{"compound": "methylated amorphous SiO2 (a model of SiOCH), with 2.8 Si-CH3 and 1.4 OH per nm², carrying the product of O-H* + Ru(C6H6)(chd) → O-Ru(C6H6)(chd·H)*", "system": "reaction Ru(C6H6)(chd·H)* + H2 → Ru(chd·H)(H2)* + C6H6 (with further changes of bonds), surface cell area 1.45 nm²", "method": "HSE06-D3(BJ)//r²SCAN+rVV10", "remark": "not checked against measurements; a lower path may exist; one patch of a glass that a learned potential made; the slab may have a lower form", "activation energy from the adsorbed state [eV]": 1.13, "saddle-point energy relative to the isolated reactants [eV]": 1.04}